Simulation summary

Compound & Space group & Case & Functional & Remark & Result \\
\hline
Al(CH₃CH(CH₂)CH₃)2F* → Al(CH₃CH(CH₂)CH₃)2* + F* on the Al/Rh-terminated RhAl(110) surface & - & - & r²SCAN+rVV10//rev-vdW-DF2 & this method puts whole depositions too far uphill & reaction energy for separately adsorbed reactants and products 0.65 eV \\
β-Si3N4 & P63/m & La on Si's site, charge -1, La relaxed off the site, like an interstitial beside a vacancy & PBEsol (partly with r²SCAN force constants) + T-matrix & not checked against measurements; the defect's scattering is probably a little low; a weak resonance can come from the cell's size; this method makes the pure crystal's conductivity far too high & resonance frequency for phonon scattering 2.3 THz \\
product complex of the gas-phase reaction Al(CH3CH(CH3)O)(CH3)2 + Si(OH)(OSiH3)3 → Al(OSi(OSiH3)3)(CH3)2 + CH3CH(CH3)OH & - & singlet; second reactant: a molecular model of a lone silanol; surface modeled: silica & ωB97X-D3(BJ) & - & S − S(separated reactants) at 298 K and 1 bar -244.8 J/(mol K); net Hirshfeld charge on the first reactant moiety 0.15 e \\
clean Cu(111) surface & - & reaction Ru(EtCp)2 → Ru(EtCp)* + EtCp* (Ru(EtCp)2 = bis(ethylcyclopentadienyl)ruthenium) at a full inhibitor layer of aniline (bound by aniline → C6H6N* + ½ H2; 5.4 per nm²), less one molecule per cell,, surface cell area 1.48 nm², p = 10 Pa & transition-state theory on r²SCAN+rVV10 & not checked against measurements; a surface atom is drawn up, over an unknown barrier; from a constrained structure, not a true saddle; the top may be a constrained point on the way into the layer; with estimated vibrations & log10 of the attempt frequency for reaction from the adsorbed state in s⁻¹ at 250 °C 13.9; log10[k(250 °C)/s⁻¹] for the adsorbed precursor state reacting -36.4 \\
H atom loss from gaseous BH(CO) to form B(CO) & - & - & PBE0-D3(BJ)//ωB97X-D3(BJ) & not checked against measurements & dissociation energy at 0 K 4.32 eV \\
N on O's site in amorphous Ga2O3 & - & at an O site originally bonded to Ga at 1.83 Å, Ga at 1.93 Å, Ga at 1.95 Å, Fermi level at the conduction band minimum, against ½N2 and ½O2 & HISS & a learned potential made the glass; not checked against measurements, and a related check on crystals missed; a single hole may be bound too weakly; one site in one model & defect formation energy, q = 0 4.78 eV \\
Ir & Fm3̄m & free-standing (111) slab, 1.11 nm thick,, 5 layers of atoms, upper face decorated with ordered fluorine adatoms (7.8 nm⁻²), J ∥ [101̄], T = 300 K & PBEsol + non-self-consistent spin-orbit coupling on rescaled r²SCAN geometries & not checked against measurements & ballistic conductance per width G/W at -0.2 eV relative to the Fermi level 19.6 G₀/nm; ballistic conductance per width G/W at -0.1 eV relative to the Fermi level 20.0 G₀/nm; ballistic conductance per width G/W at +0.1 eV relative to the Fermi level 18.9 G₀/nm; ballistic conductance per width G/W at +0.2 eV relative to the Fermi level 18.0 G₀/nm \\
polar Pca2₁ HfO₂ containing Sr on 3.12% of cation sites together with compensating O-site vacancies on 1.56% of O sites & - & (111) thin film under +3% biaxial strain, one quasirandom Hf₃₁SrO₆₃ supercell & r²SCAN+rVV10 & - & ECN of Sr 6.3; average bond length l_av of Sr 2.458 Å; ECN of Hf 6.4; average bond length l_av of Hf 2.136 Å; ECN of O 3.3; average bond length l_av of O 2.139 Å \\
gas-phase dissociation Re(NMe2) → Re + NMe2 & - & - & B2GP-PLYP-D3(BJ)//ωB97X-D3(BJ) & not checked against measurements & dissociation energy at 0 K 2.33 eV \\
Ni3Al & Pm-3m & F migration by the interstitial mechanism & RPBE on rescaled r²SCAN geometries & not checked against measurements; run without spin, though r2SCAN would give the crystal moments & migration barrier for 3D diffusion without ZPE correction 0.37 eV; 3D diffusion barrier with r2SCAN zero-point correction 0.33 eV \\
Rh & Fm3̄m & N atoms dispersed at random in the lattice interstices, concentration of 2.9 per 100 host sites, no thermal vibrations, isotropic average & PBEsol + Kubo-Greenwood & not checked against measurements & residual (zero-temperature) resistivity 7.0 uOhm cm; specific residual resistivity of the defects ρ_0/c 2.4 μΩ cm per % of sites \\
bare Ru(0001) & - & reaction Hf(MeCp)2Me(OMe) → C14H19HfO* + H* (by C-H scission; Hf(MeCp)2Me(OMe) = methoxo(methyl)bis(methylcyclopentadienyl)hafnium) at a full inhibitor layer of (dimethylamino)trimethylsilane (bound by SiMe3(NMe2) → SiC5H14N* + ½ H2; 1.9 per nm²), less one molecule per cell,, 1.57 nm² cell & r²SCAN+rVV10 & not checked against measurements; an unconfirmed saddle; other bonds change too; the inhibitors move aside, over an unknown barrier & E_TS − E(separated reactants) -1.68 eV; inhibitor-induced shift in transition-state energy (inhibited minus uninhibited surface, each at its best site) 0.64 eV \\